First-principles data

optB88-vdW gives Ta2Cr3Si in #194 a mass per unit volume of 11.00 g cm⁻³, a decomposition energy (negative if stable) of -64 meV atom⁻¹ and an electronic DOS g(E_F) of 0.41 per eV per atom.